DFT results

According to DFT-HSE06, ordered PtSb0.5P1.5 [P2_1, No. 4] has a calculated smallest direct gap of 1.40 eV and a calculated band gap including spin-orbit coupling of 0.65 eV.
At the DFT-r2SCAN level, KSr7Ir4Ta4O24 [P1, No. 1] shows a theoretical density of 8.34 g/cc, an energy relative to competing phases of 10 meV/atom, a cohesive energy per atom of 6.16 eV atom⁻¹ and a DOS at EF of 0.28 per eV per atom.
At the r²SCAN+D4 level, Ga2SiS2 [P-3m1, No. 164] shows a theoretical density of 3.58 g/cc and an energy relative to competing phases of 23 meV/atom.
According to DFT-r2SCAN, a neutral S-site vacancy in Ca15PoS14 [P6_3/mmc, No. 194] (S-rich conditions) has a formation enthalpy of 5.37 eV.
According to r²SCAN+rVV10, potassium tetrafluoroaluminate [P4/mbm, No. 127] has a total magnetic moment per atom of 0.00 Bohr magnetons per atom.
At the DFT-r2SCAN level, Ti5Tc4Co2 [Cmcm, No. 63] shows an average volume per atom of 14.2 Å3/atom.
According to DFT-r2SCAN, the (121) surface of Pr3Cu4Sn4 [Immm] has an E_surf of 0.97 J/m^2.
At the DFT-r2SCAN level, the (1-10) Li11AuMo6O24 surface [P1, No. 1] shows an E_surf of 0.42 J/m^2.
According to an optimally tuned hybrid with spin-orbit coupling, Pb2TiO6 [Pbcn, No. 60] has a calculated Eg of 2.20 eV.
At the DFT-r2SCAN level, Sc5O2 [C2/c, No. 15] shows a G-modulus of 64 GPa and a modulus of elasticity of 160 GPa.
At the DFT-r2SCAN level, Cs3In(O2)3 [R32] shows a theoretical density of 4.45 g/cc, an energy relative to competing phases of 250 meV/atom and a cohesive energy per atom of 3.13 eV atom⁻¹.
At the the study of doping limits (r²SCAN+rVV10, against HSE06's band edges) level, Sn3WTe3Se2 [Pc, No. 7] shows an n-type doping limit below the CBM of -0.11 eV.
According to DFT-r2SCAN, the (11-21) La3CuSiS7 surface [P6_3, No. 173] has an E_surf of 0.77 J/m^2.
At the HSE06+D3 level, NaLiCdSiTe4 [I-4, No. 82] shows a heat of formation of -0.57 eV atom⁻¹.
At the DFT-r2SCAN level, Gd3Ni2B2N3 [I4/mmm, No. 139] shows an incompressibility of 181 GPa.
According to DFT-r2SCAN, CrPaO5 [P2_1/c, No. 14] has an average volume per atom of 13.5 Å3/atom.
According to the study of adsorption in BEEF-vdW (on RPBE's structures), the (001) SmRh4B4 surface [P4_2/nmc, No. 137] has a BEEF-vdW error estimate for E_ads(H) of 0.05 eV, a BEEF-vdW ensemble spread in ΔE_ads(CH3) of 0.09 eV and a BEEF-vdW ensemble spread of the difference between the H* and CH3* binding energies of 0.06 eV.
According to DFT-r2SCAN, the (001) baddeleyite-type titanium dioxide surface [P2_1/c, No. 14] has an E_surf of 1.11 J/m^2. Experimentally, TiO2 (rutile, P42/mnm) has a mean surface energy of 2.2 J/m² (anhydrous surface).
At the DFT-HSE06 level, CsZr2I5 [P-1, No. 2] shows a calculated Eg of 0.82 eV.
At the DFT-r2SCAN level, Co5GaSb2 [P6_3mc, No. 186] shows an average volume per atom of 14.9 Å3/atom.
At the DFT-r2SCAN level, the (10-1) manganese(II) phosphate surface [P2_1/c, No. 14] shows an E_surf of 0.64 J/m^2.
At the r²SCAN+rVV10 level, Li2WSiN4 [I-42m, No. 121] shows a G-modulus of 72 GPa and a modulus of elasticity of 181 GPa.
At the DFT-r2SCAN level, K4Si5O12 [I-4, No. 82] shows a theoretical density of 2.37 g/cc, an energy relative to competing phases of 62 meV/atom and a cohesive energy per atom of 5.62 eV atom⁻¹.
According to DFT-r2SCAN, a neutral Gd-site vacancy in Gd4Y12O23 [P1, No. 1] (Gd-rich conditions) has a formation enthalpy of 4.21 eV.